First-principles data

compound  space group  system  functional  remark  density of states within about 0.2 eV of the Fermi level [states/eV per atom]
BaAuGe2(001) surface  Cmcm, orthorhombic  8.9 Å slab  PBEsol  doubtful  0.521